1. In(101) on a ZnF2(100) substrate: r2SCAN+rVV10 (remark: this method failed a lab check: a work of adhesion's change between two substrates) interface separation energy 0.36 J/m2, interfacial work of adhesion (bounded above by 2γ of the metal) 0.36 J/m2, contact angle (CA) 108 °
2. hexagonal C(0001)/monoclinic SrGa4O7(110): r2SCAN+rVV10 (remark: this method failed a lab check: work of separation) work of separation per unit area 0.31 J/m2
3. Pm-3m FeCo(110) on I23 Bi12SiO20(110): r2SCAN+rVV10 (remark: this method failed a lab check: work of separation) work of separation per unit area 1.71 J/m2
4. rhombohedral GeTe(11-20)/orthorhombic Ca2Si(011): r2SCAN+rVV10 work of separation per unit area 1.64 J/m2, minimum atom–atom distance between film and substrate 2.34 Å, interfacial dipole 2.40 eV
5. rhombohedral TlBiTe2(10-14)/orthorhombic Sr2PdO3(001): r2SCAN+rVV10 work of separation per unit area 0.53 J/m2, minimum atom–atom distance between film and substrate 2.25 Å, interfacial dipole 1.52 eV
6. hexagonal Si3N4(10-10)/tetragonal AlGaAs2(100) [zincblende (110)]: r2SCAN+rVV10 work of separation per unit area 1.79 J/m2, minimum atom–atom distance between film and substrate 1.85 Å, interfacial dipole 1.79 eV
7. tetragonal Cu2CdGeTe4(103)/hexagonal MoS2(0001): r2SCAN+rVV10 work of separation per unit area 0.25 J/m2, minimum atom–atom distance between film and substrate 2.28 Å, interfacial dipole 0.11 eV
8. Na(110) on TiSi(210) (FeB structure): r2SCAN+rVV10 interface separation energy 1.04 J/m2, interfacial work of adhesion (bounded above by 2γ of the metal) 0.53 J/m2, contact angle (CA) 0 °, interfacial spacing d 2.25 Å